DFT results

According to HSE, Cs3(SO4)F in P-43m, cubic has a magnetic moment of 0.00 μB per atom. According to r²SCAN, Cs3TaSnAs4 in Cmc21, orthorhombic has a magnetic moment of 0.00 μB per atom. According to r2SCAN+rVV10, CsMnPdF6 in P41, tetragonal has a magnetic moment of 0.22 μB per atom. At the r2SCANh level, K2MgH4 in I4/mmm, tetragonal shows a magnetic moment of 0.00 μB per atom. According to r²SCAN, Co3Pt4Ga in P4/mmm, tetragonal has a magnetic moment of 0.00 μB per atom. At the r²SCAN level, LiHoO2 in P3m1, trigonal (remark: 4f moments left out) shows a magnetic moment of 0.00 μB per atom. According to r²SCAN, BaPbTeO6 in P6322, hexagonal has a magnetic moment of 0.00 μB per atom. According to GGA-PBE, GdPd4Tl3 in Im-3m, cubic has a magnetic moment of 0.89 μB per atom. According to GGA-PBE, Cs3Al2S4Br in C2/m, monoclinic has a magnetic moment of 0.00 μB per atom. According to r2SCAN+rVV10, BaCrS2 in P4/nmm, tetragonal has a magnetic moment of 0.00 μB per atom. At the GGA-PBE level, BaPr2MnS5 in I4/mcm, tetragonal (remark: 4f moments left out) shows a magnetic moment of 0.00 μB per atom. According to r2SCAN+U, CuFe2(AsO4)2(OH)2 in P-1, triclinic has a magnetic moment of 0.00 μB per atom. According to r2SCAN+rVV10, Rb2CuTaS4 in C2 has a magnetic moment of 0.00 μB per atom. At the r2SCAN+rVV10 level, LaNiSi in P4/nmm, tetragonal shows a magnetic moment of 0.00 μB per atom. At the r2SCAN+rVV10 level, EuHgSnS4 in Ama2, orthorhombic shows a magnetic moment of 0.00 μB per atom. According to r2SCAN+rVV10, NaYCr2N4 in I-4, tetragonal has a magnetic moment of 0.50 μB per atom. According to r2SCAN+rVV10, HgMn2Te2 in I4/mmm, tetragonal has a magnetic moment of 0.00 μB per atom. At the r²SCAN level, BeB2S4 in P42/m, tetragonal shows a magnetic moment of 0.00 μB per atom. At the r²SCAN level, honeycomb lithium iridate shows a magnetic moment of 0.00 μB per atom. At the r2SCAN+rVV10 level, Hg2TeSe in R3m shows a magnetic moment of 0.00 μB per atom. According to r2SCAN+rVV10, NaZr3Se6 in R-3, rhombohedral has a magnetic moment of 0.00 μB per atom. At the r2SCAN+rVV10 level, MoSeCl3 in C2/c, monoclinic shows a magnetic moment of 0.00 μB per atom. According to r²SCAN, CrFeNi2 in P42/mmc has a magnetic moment of 0.20 μB per atom. According to r2SCAN+U, Li2FeF4 in Pbam, orthorhombic (remark: the magnetic order is undecided) has a magnetic moment of 0.57 μB per atom.